DFT results

Calculations on KTi6S8 (space group P-3, no. 147) with r²SCAN yield a partial DOS of Ti 3d states at E_F per eV and Ti atom of 0.97 and a partial DOS of S 3p states at E_F per eV and S atom of 0.069.
Calculations on K2NHS2O6 (space group C2/c, no. 15) with r²SCAN yield a computed min. direct gap of 6.14 eV.
Calculations on LuPt2B (space group P6_222, no. 180) with r²SCAN yield an average partial charge on lutetium by Bader partitioning of 1.83 e, an average partial charge on platinum by Bader partitioning of -1.09 e and an average partial charge on boron by Bader partitioning of 0.34 e.
Calculations on FrNp2O6 (space group P-1, no. 2) with r²SCAN yield an effective density of states in the valence band at 300 K of 1.1e+21 cm⁻³, a splitting between the top valence band and the next same-spin band of 0.26 eV and an E_VBM − E_VBM(opposite spin) of 0.05 eV.
With r²SCAN, we obtain for TiCoSi (space group Pnma, no. 62) a shear modulus G of 106 GPa, a Young's modulus of 267 GPa, a Poisson's ratio (μ) of 0.26, a mass per unit volume of 5.80 g/cm3, a bulk modulus of 185 GPa and a universal anisotropic index of 0.28.
Calculations on K2NiCl3F (space group Immm, no. 71) with r2SCAN+U yield a m_e* of 14.00 mₑ.
Calculations on Cr5RuRh6 (space group Immm, no. 71) with r²SCAN yield a V_zz(Ru) of -1.91 ×10²¹ V/m², an asymmetry parameter of the electric field gradient at Ru of 0.11, an unsigned quadrupole coupling constant (QCC) of Ru of 21.3 MHz and a highest-frequency Ru NQR line of 6.36 MHz.
Calculations on CsMo2O3(PO4)2 (space group P21/c) with r2SCAN+U shifted to the HSE06 gap yield a computed absorption onset energy minus bandgap of 0.51 eV, a lowest photon energy with direct absorption coefficient α_dir ≥ 10 μm⁻¹ of 4.11 eV, an optical absorption coefficient for vertical transitions at a wavelength of 589 nm of 0.00 per μm and an ideal solar cell efficiency η (thickness L = 0.5 μm, direct absorption) of 4.1 %.
Calculations on NaPb2GaBr6 (space group R3, no. 146) with r2SCAN+rVV10 yield a formation energy relative to the convex hull of 82 meV per atom, an energy of cohesion of 2.97 eV/atom, a mass per unit volume of 4.83 g/cm3 and a formation energy with SOC of -0.988 eV/atom.
Calculations on NiCuSn (space group P4_2/mmc, no. 131) with r²SCAN yield a partial DOS of Ni 3d states at E_F per eV and Ni atom of 0.50, a partial DOS of Cu 3d states at E_F per eV and Cu atom of 0.098, a partial DOS of Sn 5s states at E_F per eV and Sn atom of 0.049 and a partial DOS of Sn 5p states at E_F per eV and Sn atom of 0.44.
With r2SCAN shifted to the HSE06 gap, we obtain for Al2MoO6 (space group P4_2/mnm, no. 136) a computed absorption onset energy minus bandgap of 0.91 eV, a lowest photon energy with direct absorption coefficient α_dir ≥ 10 μm⁻¹ of 3.72 eV, an optical absorption coefficient for vertical transitions at a wavelength of 589 nm of 0.00 per μm and an ideal solar cell efficiency η (thickness L = 0.5 μm, direct absorption) of 3.2 %.
With r²SCAN, we obtain for Y2In3Al3 (space group Pmmm, no. 47) an intensity reflection coefficient at 450 nm of 68 %, an intensity reflection coefficient at 550 nm of 71 %, an intensity reflection coefficient at 633 nm of 67 % and an intensity reflection coefficient at 650 nm of 67 %.